Q: What does LDA give for ordered Cd0.5Hg0.5Te [#115]?
A: The energy of mixing ΔE_mix (reference states: CdTe and HgTe, both in space group F-43m) is 3.914 meV/atom.